First-principles data

DFT-PBEsol gives the (100) surface plane of ScNiAlN (scandium nickel aluminum nitride) (P4/nmm, no. 129) (thickness t = 6.6 Å) an E$_{surf}$ of 1.75 J m⁻².